DFT results

monoclinic Ag₃OsBr₂Cl₆ (space group C2/m)
functional: r2SCAN+rVV10
V/N: 24 Å^3/atom

cubic TaMnRuGa (space group F-43m)
functional: r2SCAN
V/N: 15 Å^3/atom

KPuGe2Br8 (space group P-1)
functional: r2SCAN+rVV10
V/N: 34 Å^3/atom

rhombohedral strontium nitride fluoride (space group R3m)
functional: r2SCAN
V/N: 19 Å^3/atom

tetragonal SrAu₆Al (space group P4/mmm)
functional: r2SCAN
V/N: 21 Å^3/atom

rhombohedral Ni₂PdCu₃ (space group R-3m)
functional: r2SCAN
V/N: 12 Å^3/atom

rhombohedral Ta₇Ir₆ (space group R-3m)
functional: r2SCAN
V/N: 16 Å^3/atom

Na5Pr4Ge4O16F (space group I-4)
functional: r2SCAN
V/N: 14 Å^3/atom

Ba6AuZn5 (space group Cmmm)
functional: r2SCAN
V/N: 34 Å^3/atom

hexagonal TbTc₂ (space group P6₃/mmc)
functional: r2SCAN
V/N: 18 Å^3/atom

NdCo3P2 (space group Pmmn)
functional: r2SCAN
V/N: 14 Å^3/atom

orthorhombic CuFeBr₄ (space group C222₁)
functional: r2SCAN+U+rVV10
V/N: 28 Å^3/atom

Cs2NpI5Br (space group I4mm)
functional: r2SCAN+U
V/N: 47 Å^3/atom

orthorhombic Cs₂BeSiS₄ (space group Fddd)
functional: r2SCAN+rVV10
V/N: 28 Å^3/atom

Co12Ge4C (space group P4/mmm)
functional: r2SCAN
V/N: 11 Å^3/atom

GdSc2Se4 (space group P2/m)
functional: r2SCAN+rVV10
V/N: 24 Å^3/atom